Q: What does GW (G0W0 from PBE) give for Tl3SbO3 [R3m]?
A: The theoretical smallest direct gap is 2.161 eV.

Task: estimate the r2SCAN result for SrAl2HfO6 [R32] (at 8 GPa).
Answer: theoretical smallest direct gap 4.468 eV